First-principles data

gaseous WO(NH2)⁺, triplet, cation of: amidooxotungsten
functional: ωB97X-D3(BJ)
remark: a ground state's spin is unsure
vibrational zero-point energy: 0.769 eV
min. harmonic vib. freq.: 244 1/cm
highest harmonic frequency ω_max: 3590 1/cm

near-interface N dangling bond with three Ga back bonds for Si3N4 on polar-oriented GaN, 0.8 Å into the GaN from interface 2, the N face, (000-1), of GaN against Si3N4, total charge 0, reaction: N-H + H′2 → N-H′ + HH′
functional: HISS
remark: one path at one site in one model; an end point may not be fully relaxed; more than one step, with one saddle converged; not checked against measurements
activation energy of the reverse reaction: 1.06 eV

*CCHCHCHCC → *CHCHCHC + *C2 on the Al-terminated (110) facet of Al3Ti
functional: rev-vdW-DF2
remark: not checked against measurements
ΔE_r (each adsorbed species calculated separately): -0.04 eV

InGaZnO4 (amorphous, low density, 4.75 g/cm³), Ga atom (bonded to 4 O; 2.35 Å from the defect) at interstitial H (charge +1; as a hydroxyl; nearest metals Ga at 2.3 Å, Ga at 2.6 Å, In at 2.7 Å, Ga at 2.9 Å and Ga at 3.1 Å)
functional: LAK on r²SCAN geometries
remark: such values missed their lab check; a learned potential made the glass; includes a lasting rearrangement of the glass
quadrupole interaction constant C_Q of the ⁷¹Ga nucleus: 16.3 MHz

P21/c ZrO2 with 6.25% of the cations replaced by Sc, charge-balanced by O vacancies at 1.56% site concentration, epitaxially strained to the (001) plane of the polar phase at 0% biaxial strain, in its own lowest-energy orientation, single Zr30Sc2O63 SQS
functional: r²SCAN+rVV10
crystallographic density: 5.722 g/cm3
effective phonon frequency of the polar modes: 351 1/cm

beta-SiC, Y_{C}, charge state +3, off-center Y, free-carrier scattering neglected, defect concentration 1×10²⁰ cm⁻³
functional: r²SCAN + T-matrix and Boltzmann transport
remark: this method missed its lab check on dopants that give free carriers; the defect's scattering is probably a little low
average rate of phonon scattering by defects at 2 THz from bond-stiffness changes alone: 0.64 ns⁻¹
average rate of phonon scattering by defects at 3 THz from bond-stiffness changes alone: 8.3 ns⁻¹
average rate of phonon scattering by defects at 4 THz from bond-stiffness changes alone: 230 ns⁻¹
average rate of phonon scattering by defects at 6 THz from bond-stiffness changes alone: 110 ns⁻¹
average rate of phonon scattering by defects at 8 THz from bond-stiffness changes alone: 220 ns⁻¹
average rate of phonon scattering by defects at 12 THz from bond-stiffness changes alone: 180 ns⁻¹

isolated neutral Ni–Hg atom pair, energetically most favorable electronic state identified
functional: scalar-relativistic r²SCAN
relative energy E_rel of the second-lowest vs. the lowest electronic configuration found at 0.35 Å: 0.23 eV
relative energy E_rel of the second-lowest vs. the lowest electronic configuration found at 0.4 Å: 0.40 eV
relative energy E_rel of the second-lowest vs. the lowest electronic configuration found at 0.45 Å: 0.19 eV
relative energy E_rel of the second-lowest vs. the lowest electronic configuration found at 0.8 Å: 0.69 eV
relative energy E_rel of the second-lowest vs. the lowest electronic configuration found at 0.9 Å: 0.19 eV
relative energy E_rel of the second-lowest vs. the lowest electronic configuration found at 1 Å: 0.61 eV

gas-phase dissociative electron attachment e⁻ + AcOtBu → OtBu⁻ + CH3CO, parent molecule: tert-butyl acetate
functional: PBE0-D3(BJ)//ωB97X-D3(BJ)
remark: not checked against measurements
thermochemical threshold at 0 K: 2.42 eV

gas-phase reaction B(CF3)Cl2 → BCl2 + CF3
functional: ωB97M(2)//PBE0-D3(BJ)
remark: not checked against measurements
enthalpy of bond dissociation at 298 K: 423.4 kJ/mol

gaseous tris(dimethylamido)aluminium dimer ([Al(NMe2)3]2), N atom (bonded to 2 C and 2 Al; one of 2 alike), isolated molecule
functional: r²SCAN on r²SCAN+rVV10 geometries
atoms-in-molecules (AIM) charge on N in the ground state: -1.54 e
final-state Bader charge of N, including the core-hole charge: -1.34 e

B11 TiAu, structure optimized with r2SCAN
functional: DFT-PBEsol
average Fermi velocity: 4.47 ×10⁵ m/s

bare W(110), reaction MoF6 → MoF5* + F* at a full inhibitor layer of pyridine (bound by pyridine → C5H4N* + ½ H2; 4.7 per nm²), less one molecule per cell,, 1.48 nm² cell, gas at 10 Pa
functional: transition-state theory on r²SCAN+rVV10
remark: not checked against measurements; from a constrained structure, not a true saddle; the adsorbed precursor is ionized, so this holds only at about one per cell; the inhibitors move aside, over an unknown barrier; the rate leaves out the wait in a deeper state, so may be far too fast; the top may be a constrained point on the way into the layer; with estimated vibrations
log10(r_net / s⁻¹) per site at 250 °C, competing reactions neglected: 4.2
log10(r_net / s⁻¹) per site at 400 °C, competing reactions neglected: 4.1
log10(r_net / s⁻¹) per site at 550 °C, competing reactions neglected: 4.1

gas-phase dissociation CCl3Br⁺ (in loosely held pieces) → CCl2Br + Cl⁺
functional: ωB97M-V//ωB97X-D3(BJ)
remark: not checked against measurements
ΔE_diss(0 K): 5.95 eV

bare (110) face of molybdenum, tricarbonyl(1,3-cyclohexadiene)ruthenium adsorbed, A = 1.12 nm² per cell
functional: rev-vdW-DF2//r²SCAN+rVV10
remark: this method missed its lab check on desorption
adsorption energy of the intact molecule, negative when bound: -5.09 eV

gaseous AlMe2(NEt2), name: (diethylamido)dimethylaluminium
functional: ωB97M-V without VV10//ωB97X-D3(BJ)
molecular dipole moment: 0.34 D

H penetration into Rh(100), 1.7 H atoms per nm², from the lowest-energy adsorption site to the lowest-energy subsurface site at depth ≤ 2.15 Å
functional: RPBE on rescaled rev-vdW-DF2 geometries
energy barrier for the entire pathway, neglecting zero-point vibrational energy: 1.07 eV